DFT results

With r2SCAN, we obtain for Sr8Ir2In (C2/m, no. 12) a saturation magnetization of 0.022 T and a Fermi-level spin polarization of 0.0 %.